The mixed threading dislocation in zinc oxide (ZnO) (space group No. 186) (Burgers vector 1/3⟨11-23⟩, line along [0001], glide plane (1-100), core structure: 5/7 ring, dipole array with cores 18 Å apart) was studied in dielectric-dependent r2SCAN hybrid on r2SCAN geometries (remark: not checked against measurements), where its dislocation energy per unit length, including core and elastic contributions equals 1.919 eV/Å. The vacancy-type Frank partial dislocation in BP (space group No. 216) (Burgers vector 1/3⟨111⟩, line along ⟨110⟩, fault plane (111), core structure: 5/7 ring, with every atom fourfold, dipole array with cores 13 Å apart) was studied in dielectric-dependent r2SCAN hybrid on r2SCAN geometries (remark: not checked against measurements; the cell has little or no gap, so it may not be converged; an electronic state is unsure), where its total energy per unit length of dislocation line, E_core + Eel + ESF, B/P core average equals 2.351 eV/Å. The vacancy-type Frank partial dislocation in CSi (space group No. 186) (4H, Burgers vector b = 1/4[0001], dislocation line ∥ ⟨11-20⟩, (0001) fault plane, most stable core found, periodic dipole array, core–core distance 16 Å) was studied in dielectric-dependent r2SCAN hybrid on r2SCAN geometries (remark: not checked against measurements; a split core, whose energy depends on the cell), where its total energy per unit length of dislocation line, E_core + Eel + ESF, C/Si core average equals 2.548 eV/Å. The Shockley partial with its Burgers vector at 30° to the dislocation line in zinc selenide (ZnSe) (space group No. 216) (slip vector 1/6⟨112⟩ on (111), dislocation line ∥ ⟨110⟩, minimum-energy core of those found, 19 Å between the two cores of the dipole) was studied in dielectric-dependent r2SCAN hybrid on r2SCAN geometries (remark: not checked against measurements), where its total energy per unit length of dislocation line, E_core + Eel + ESF, Se/Zn core average equals 0.318 eV/Å. The Shockley partial with its Burgers vector at 90° to the dislocation line in indium phosphide (InP) (space group No. 216) (Burgers vector 1/6⟨112⟩, line along ⟨110⟩, glide plane (111), core structure: glide set, with the double-period reconstruction, dipole array with cores 20 Å apart) was studied in dielectric-dependent r2SCAN hybrid on r2SCAN geometries (remark: not checked against measurements), where its total energy per unit length of dislocation line, E_core + Eel + ESF, In/P core average equals 0.502 eV/Å. Within HSE06 on r2SCAN geometries, the non-dissociated screw dislocation in gallium antimonide (GaSb) (space group No. 216) (b = 1/2⟨110⟩, ξ ∥ ⟨110⟩, most favourable core geometry identified, periodic array of dipoles with cores spaced 21 Å) (remark: not checked against measurements; a split core, whose energy depends on the cell; the lowest core is split in two, so its energy depends on the cell) is found to have a dislocation energy per unit length, including core and elastic contributions of 0.600 eV/Å. The Shockley partial with its Burgers vector at 90° to the dislocation line in Si (space group No. 227) (Burgers vector 1/6⟨112⟩, line along ⟨110⟩, glide plane (111), core structure: glide set, with the single-period reconstruction, dipole array with cores 19 Å apart) was studied in HSE06 on r2SCAN geometries (remark: not checked against measurements), where its E_core + Eel + ESF per unit length of dislocation equals 0.600 eV/Å. The Frank partial of vacancy type in GaP (space group F-43m) (Burgers vector 1/3⟨111⟩, line along ⟨110⟩, fault plane (111), core structure: 5/7 ring, with every atom fourfold, dipole array with cores 16 Å apart) was studied in HSE06 on r2SCAN geometries (remark: not checked against measurements; the cell has little or no gap, so it may not be converged), where its total energy per unit length of dislocation line, E_core + Eel + ESF, Ga/P core average equals 1.249 eV/Å. The vacancy-type Frank partial dislocation in zinc sulfide (ZnS) (space group No. 216) (b = 1/3⟨111⟩, ξ = ⟨110⟩, SF plane (111), best core geometry from the search, dipole configuration under periodic boundary conditions, core spacing 19 Å) was studied in HSE06 on r2SCAN geometries (remark: not checked against measurements), where its total energy per unit length of dislocation line, E_core + Eel + ESF, S/Zn core average equals 1.031 eV/Å. Within dielectric-dependent r2SCAN hybrid on r2SCAN geometries, the threading edge (a-type) dislocation in AlN (space group P63mc) (Burgers vector 1/3⟨11-20⟩, line along [0001], glide plane (1-100), lowest core structure found, dipole array with cores 16 Å apart) (remark: not checked against measurements) is found to have an E_core + Eel per unit length, mean of two different cores of 2.788 eV/Å. The 1/2⟨111⟩ dislocation of edge character in Nb (space group No. 229) (Burgers vector b = 1/2⟨111⟩, line direction ξ = ⟨112⟩, glide on (110), dipole supercell, d_core–core = 25 Å) was studied in r2SCAN on PBEsol geometries (remark: not checked against measurements), where its dislocation energy per unit length, including core and elastic contributions equals 0.587 eV/Å. Within r2SCAN on PBEsol geometries, the 1/2⟨111⟩ dislocation with its line parallel to the Burgers vector in Ta (space group No. 229) (1/2⟨111⟩ dislocation, line direction ξ = ⟨111⟩, dipole supercell with cores 25 Å apart) (remark: not checked against measurements) is found to have a dislocation energy per unit length, including core and elastic contributions of 0.614 eV/Å.